First-principles data

* GaAs [I-4m2], neutral Ga vacancy, under -2% of biaxial strain in the (001) plane, 32-atom cell, As-rich: PET-OMat-S (machine-learned potential) formation energy 2.12 eV